## bare α-Al2O3(0001), ordered monolayer of the phosphonic acid C18H39O3P (R-PO(OH)2 → RPO3H* + H*, R = octadecyl, H* on a surface anion), 5.11 molecules per nm², 1 per cell
rev-vdW-DF2 results
remark: not checked against measurements; protons moved, so the layer isn't quite the equation's product; includes a rearrangement of the surface
grafting energy per molecule from the vapour onto the ungrafted surface (favourable when negative): -4.73 eV
monolayer formation energy per unit area from the uncoated surface and the gas (negative if favourable): -24.2 eV/nm²

## clean Cu(100), ordered monolayer of the amine C4H11N (R-NH2 → RNH2*, R = butyl), Γ = 4.51 molecules nm⁻², 2/cell
r²SCAN+rVV10 on rev-vdW-DF2 geometries results
remark: not checked against measurements; not every molecule is bonded to the surface
grafting energy per molecule from the vapour onto the ungrafted surface (favourable when negative): -1.02 eV

## bare monoclinic HfO2(001), ordered monolayer of the amine C6H7N (R-NH2 → RNH2*, R = phenyl), 3.79 molecules per nm², 2 per cell
r²SCAN+rVV10 on rev-vdW-DF2 geometries results
remark: not checked against measurements
grafting energy per molecule from the vapour onto the ungrafted surface (favourable when negative): -1.84 eV

## bare Mo(110), ordered monolayer of the phosphonic acid C11H25O4P (R-PO(OH)2 → RPO3H* + ½ H2, R = 11-hydroxyundecyl), 3.58 molecules per nm², 1 per cell
rev-vdW-DF2 results
remark: not checked against measurements
grafting energy per molecule from the vapour onto the ungrafted surface (favourable when negative): -3.51 eV
monolayer formation energy per unit area from the uncoated surface and the gas (negative if favourable): -12.5 eV/nm²
bare-surface work function Φ0: 4.86 eV

## clean W(110), ordered monolayer of the amine C8H19N (R-NH2 → RNH2*, R = octyl), Γ = 4.72 molecules nm⁻², 1/cell
rev-vdW-DF2 results
remark: not checked against measurements
grafting energy per molecule from the vapour onto the ungrafted surface (favourable when negative): -1.70 eV
monolayer formation energy per unit area from the uncoated surface and the gas (negative if favourable): -8.0 eV/nm²
bare-surface work function Φ0: 5.09 eV